We ran DFT (r2SCAN) on Cu on Ru's site in Ru (P63/mmc) (96-site supercell) and found that its second-highest elastic dipole eigenvalue is -2.9 eV and its max. elastic dipole eigenvalue P_max is -1.6 eV.